PBEsol on r2SCAN+rVV10 geometries gives a freestanding (010)-oriented HfO2 thin film 6 cation layers thick, cut from the ferroelectric orthorhombic Pca2_1 phase (polar axis c, 2×1 cell, bare, doped with 1 La for Hf and 1 interstitial H per 53 Å² cell, dopants in the second cation layer at the face with the higher vacuum level before doping) (remark: the same calculation in r2SCAN+rVV10 missed its lab check) a segregation energy from the film's middle (negative if favorable) of -0.553 eV per La.